Calculated properties

compound  space group  system  functional  remark  result
N_i at the asymmetric 70° GB (10 -6 -4 1)/(8 -6 -2 -9), hcp Ru  -  site ranked 16 of 130 by stability with a machine-learned interatomic potential (1 = most stable), 0.99 solute atoms/nm²  r2SCAN meta-GGA  not checked against measurements  ΔE_seg (reference: solute at its most stable site in bulk Ru, negative = favourable) -1.55 eV
bare W(110)  -  C atom (bonded to 3 H and Si; one of 3 alike) of intact adsorbed SiMe3(OMe), coverage 0.88 per nm²  PBEsol ΔSCF on r2SCAN+rVV10 geometries  not checked against measurements; the hole is probably overscreened in this small cell; a charge-transfer final state, so the main line may lie higher  core-level C 1s binding-energy shift (relative to C bonded to 3 H and Si in gaseous SiMe3(OMe), after adding the adsorbate-free surface's work function) 0.26 eV
O3 adsorbed on α-cristobalite SiO2(101) with 4.9 single silanols per nm²  -  coverage 0.61 per nm², intact  ωB97M-V//r2SCAN+rVV10  the same calculation in r2SCAN+rVV10 missed its lab check  binding energy to the surface (negative if bound) -0.30 eV
gas-phase dissociative electron attachment e⁻ + GaH2Et → GaH2 + C2H5⁻  -  -  B2GP-PLYP-D3(BJ)//ωB97X-D3(BJ)  not checked against measurements  thermochemical threshold at 0 K 3.33 eV
monoclinic HfO2  P21/c  interstitial H next to interstitial N, net spin 0 μB at charge 0 and 1 μB at charge -1  HSE06 hybrid DFT  one charge is never the lowest (negative U); the host also self-traps holes; such energies were too low in their lab check  photon energy of vertical emission on hole capture at charge -1, if radiative 0.93 eV
gaseous SnCl3(NC4H8)  -  name: trichloro(pyrrolidino)tin  binary-encounter-Bethe (BEB) theory on Hartree-Fock orbitals with an ωB97M-V threshold  not checked against measurements  Maxwellian-averaged ionization rate coefficient at an electron temperature of 2 eV 4.1e-16 m³/s; Maxwellian-averaged ionization rate coefficient at an electron temperature of 3 eV 3.7e-15 m³/s; Maxwellian-averaged ionization rate coefficient at an electron temperature of 5 eV 2.7e-14 m³/s; Maxwellian-averaged ionization rate coefficient at an electron temperature of 10 eV 1.5e-13 m³/s
zinc oxide  -  Ti_Zn defect  DD-RSH-CAM  a further charge may be stable; this method missed its lab check  highest thermodynamically stable charge state 2 e; minimum stable charge q_min 0.00 e
pristine CoSi2(111) terminated by a complete Si–Co–Si triple layer  -  surface Si atom (bonded to 3 Co, and to C of the adsorbate; 0.2 Å above the adsorbate-free surface's top heavy atom) beside intact adsorbed CF, areal coverage of 0.91 per square nanometer  r2SCAN ΔSCF on r2SCAN+rVV10 geometries  its lab check passed, but had no case like this; at best metastable, as a reacted form is lower; a bond of the surface opens  Si 2p3/2 core-electron binding energy (CEBE) from EF on a scale anchored to one measured line 99.09 eV; Si 2p3/2 CLS relative to the substrate component -0.30 eV; initial-state part of BE(Si 2p3/2) − BE(substrate Si 2p3/2) -0.07 eV; final-state relaxation term in BE(Si 2p3/2) − BE(substrate Si 2p3/2) -0.23 eV
product adduct in the gas-phase ligand-exchange reaction of AlH(CH3)2 with Zn(C2H5)2 to give AlH(C2H5)(CH3) and Zn(C2H5)(CH3)  -  spin multiplicity 1  PBE0-D3(BJ)//ωB97X-D3(BJ)  not checked against measurements  H − H(separated reactants) at 298 K -93.7 kJ mol⁻¹
gaseous SbBr3  -  name: antimony tribromide  binary-encounter-Bethe (BEB) theory on Hartree-Fock orbitals with an ωB97M-V threshold  not checked against measurements  Maxwellian-averaged ionization rate coefficient at an electron temperature of 2 eV 4.6e-16 m³/s; Maxwellian-averaged ionization rate coefficient at an electron temperature of 3 eV 4e-15 m³/s; Maxwellian-averaged ionization rate coefficient at an electron temperature of 5 eV 2.6e-14 m³/s; Maxwellian-averaged ionization rate coefficient at an electron temperature of 10 eV 1.3e-13 m³/s
α′-Ag3In  Pm-3m  -  r2SCAN + Boltzmann transport with electron-phonon scattering  this method missed its lab check  electron-phonon resistivity ρe-ph at T = 295 K 5.67 micro-ohm cm; electron mean free path at 295 K, ρλ/ρph 16.1 nm
formation of rearranged BCl(AsH3)⁻ and neutral Cl by DEA to BCl2(AsH3) in the gas phase  -  -  r2SCAN-D4//ωB97X-D3(BJ)  not checked against measurements  thermochemical threshold at 0 K 0.80 eV
amorphous phase of In-Ga-Zn-O with 1:3:6 cation stoichiometry  -  O atom (neighbours Ga at 1.90 Å (which has 5 O), Zn at 1.91 Å (4 O), Zn at 2.01 Å (5 O), Zn at 2.22 Å (4 O)), pristine structure from quench run 4, 1 eV line broadening, absolute energy scale set by the measured peak of ZnO  r2SCAN with a full core hole  not checked against measurements; a learned potential made the glass  O K-edge σ_abs at peak 1 of 3 1.18 Mb; maximum cross-section σ_max of O K-edge absorption peak 2 of 3 0.66 Mb; O K-edge XANES intensity at the top of peak 3 of 3 (as a cross section) 0.73 Mb
B1 MgO with 1 substitutional Be on the Mg sublattice per 16-formula-unit supercell  -  (111) epilayer, biaxial strain -1%, SG Cm  HSE06 on r2SCAN+rVV10 geometries  not checked against measurements  calculated band gap 6.61 eV
gas-phase ion-pair formation e⁻ + SiMe2(vinyl) → SiMe2⁺ + C2H3⁻ + e⁻  -  -  PBE0-D3(BJ)//ωB97X-D3(BJ)  not checked against measurements  thermochemical threshold at 0 K 10.30 eV
hafnium carbide  No. 225  Cu impurity, Δμi ≤ 0 and vacancy E_f ≥ 0 as the only bounds on the rich limits, no limits from other compounds  optB86b-vdW on r2SCAN geometries  the same calculation in r2SCAN missed its lab check; this route is in doubt  equilibrium Ea for Hf-vacancy-assisted diffusion from the ground-state site, Hf-rich 14.91 eV; equilibrium Ea for Hf-vacancy-assisted diffusion from the ground-state site, C-rich 10.66 eV
amorphous phase of InGaZnO4 (3 K/ps quench)  -  H atom (neighbours Zn at 1.60 Å (which has 3 O), In at 1.96 Å (4 O); nearest O at 2.30 and 2.53 Å) at an O vacancy holding one H (charge -1; as H on metal; the missing O was bonded to 2 In and 1 Zn; nearest metals In at 1.8 Å, In at 1.8 Å, Zn at 2.0 Å, Ga at 3.0 Å and Ga at 3.4 Å)  HSE06 on r2SCAN geometries  such values missed their lab check, which had only other elements; a learned potential made the glass; metals trap two of the electrons, and in HSE06 such forms are almost never as stable as charge +1  ²H NMR quadrupolar coupling parameter C_Q 0.067 MHz; quadrupolar asymmetry parameter ηQ 0.32
Sn(NMe2)4 adsorbed on bare InP(110)  -  associative (non-dissociative) adsorption at 0.68 nm⁻²  r2SCAN+rVV10  partly dissociated, with a bond stretched by over 18%; at best metastable, as a reacted form is lower in r2SCAN+rVV10  net QTAIM charge of the adsorbate -0.16 e; adsorbate-induced shift of the vacuum level -0.76 eV
amorphous phase of In-Ga-Zn-O with 3:1:1 cation stoichiometry  -  In atom (bonded to 6 O; 2.67 Å from the defect) at interstitial H (charge -1; as a hydroxyl; nearest metals In at 2.7 Å, In at 2.8 Å, In at 2.9 Å, Ga at 2.9 Å and Zn at 3.1 Å)  r2SCAN meta-GGA  not checked against measurements; a learned potential made the glass; it may ionize in a larger cell; metals trap two of the electrons, and in HSE06 such forms are almost never as stable as charge +1; includes a lasting rearrangement of the glass; without the cell's charged background, about 0.2 eV higher per unit of positive charge; with the core hole its sign may differ  initial-state In 1s core-level binding energy shift relative to the In average in the defect-free film 0.15 eV; initial-state ΔBE(In 1s) vs. the same atom without the defect 0.47 eV
C_Si substitutional defect at the (131) twin boundary in C54-type TiSi2  -  solute coverage of one atom per 0.73 nm², a < b < c setting  DFT (PBEsol)  not checked against measurements  ΔW_sep per solute atom (Rice-Wang), solute at the most stable site of either fracture surface, negative for embrittlement -0.38 eV
a-GaZnO (Ga:Zn = 5:1)  -  O atom (bonded to 2 Ga and 1 Zn; 3.07 Å from the defect) at an O vacancy (charge 0; the missing O was bonded to 3 Ga; nearest metals Ga at 1.5 Å, Ga at 1.9 Å, Ga at 2.5 Å, Ga at 3.1 Å and Ga at 3.5 Å)  r2SCAN meta-GGA  such values missed their lab check; a learned potential made the glass  ¹⁷O C_Q 5.21 MHz; quadrupolar asymmetry parameter ηQ 0.66
vacuum-separated Hf0.5Zr0.5O2 (112) slab containing 8 cation planes and constructed from the tetragonal structure (space group P42/nmc)  -  indexed with a = 3.6 Å, b = 3.6 Å, c = 5.2 Å, alternating Hf/Zr layers, coverage of 2 H2O per 37 Å² surface cell on each side  r2SCAN on r2SCAN+rVV10 geometries  not checked against measurements; it may have no barrier to the lower form; sensitive to the arrangement of H; only metastable  vacuum-level difference ΔE_vac between the two sides (absolute value) 0.00 eV
CCHCHCHCCHC* dissociation into CHCCHCHCHC* and C* on Rh(211)  -  -  r2SCAN+rVV10//rev-vdW-DF2  the same calculation in rev-vdW-DF2 missed its lab check; the slab's lower magnetic state isn't used  activation energy (Ea) relative to the adsorbed reactant state 1.32 eV
the gas-phase reaction AsH2I → AsH2 + I  -  -  PBE0-D3(BJ)  -  BDE at 298 K 204.9 kJ mol⁻¹; reaction entropy ΔSr (298 K, 1 bar) 118 J/(mol K)